PBEsol predicts that H₅InK₂ [P4/mmm] has a lowest zone-center optical phonon frequency (negative if imaginary) of 69.82 cm^-1.